Simulation summary

[HSE06] monoclinic La2O2(O2) (C2/m): theoretical minimum vertical gap between the valence and conduction bands = 5.44 eV